First-principles data

At the r2SCAN+D3(BJ) level, W2TiS5Te (Cm, #8) (remark: doubtful: the gap is so narrow that the bands may be inverted) shows a directional harmonic mean hole mass ⟨1/m_h*⟩⁻¹ of 1.178 m0.

According to r2SCAN meta-GGA, BaBiAsO6 (P312, #149) (remark: doubtful) has a directional harmonic mean hole mass ⟨1/m_h*⟩⁻¹ of 5.713 m0.

According to mBJ, SrFe2O6 (P-31m) (remark: not the ground state; doubtful) has a directional harmonic mean hole mass ⟨1/m_h*⟩⁻¹ of 1.806 m0.

According to TASK, TeSe5 (C2, #5) has a directional harmonic mean hole mass ⟨1/m_h*⟩⁻¹ of 0.210 m0.

At the r2SCAN+D3(BJ)-ATM level, Sb3AsO4F4 (P1, #1) shows a directional harmonic mean hole mass ⟨1/m_h*⟩⁻¹ of 1.335 m0.

At the PBEsol+D3(BJ) level, ordered AlP0.2As0.8 (I-4m2, #119) shows a directional harmonic mean hole mass ⟨1/m_h*⟩⁻¹ of 0.263 m0.

At the r2SCAN meta-GGA level, aluminium vanadate (AlVO4) (P2/c, #13) (remark: doubtful) shows a directional harmonic mean hole mass ⟨1/m_h*⟩⁻¹ of 1.023 m0.

At the r2SCAN meta-GGA level, K2CdSiTe4 (I-42m, #121) (remark: doubtful) shows a directional harmonic mean hole mass ⟨1/m_h*⟩⁻¹ of 0.710 m0.

According to HISS, Sr2Mn2OSe2F2 (I4/mmm, #139) (remark: doubtful) has a directional harmonic mean hole mass ⟨1/m_h*⟩⁻¹ of 1.275 m0.

At the HISS level, CuScTe2 (I-42d, #122) (remark: doubtful) shows a directional harmonic mean hole mass ⟨1/m_h*⟩⁻¹ of 2.555 m0.

At the r2SCAN meta-GGA level, Mg2Cd4SeTe5 (P3m1, #156) shows a directional harmonic mean hole mass ⟨1/m_h*⟩⁻¹ of 0.315 m0.

At the r2SCAN meta-GGA level, CdHg2Zn2Te5 (Imm2) shows a directional harmonic mean hole mass ⟨1/m_h*⟩⁻¹ of 0.126 m0.

According to DFT-LDA, Al3Ga5C2O8 (P1, #1) (remark: doubtful) has a directional harmonic mean hole mass ⟨1/m_h*⟩⁻¹ of 1.281 m0.

At the TM level, Li2PbBr4 (C2/m, #12) (remark: doubtful: it relaxed to a cell whose proportions differ from the given one's by over 8%) shows a directional harmonic mean hole mass ⟨1/m_h*⟩⁻¹ of 0.838 m0.

At the revTPSS level, Cs2KH6N3 (Cm) (remark: doubtful) shows a directional harmonic mean hole mass ⟨1/m_h*⟩⁻¹ of 3.663 m0.

At the r2SCAN+rVV10 level, Ca3MgPSbI2 (Pm, #6) shows a directional harmonic mean hole mass ⟨1/m_h*⟩⁻¹ of 0.526 m0.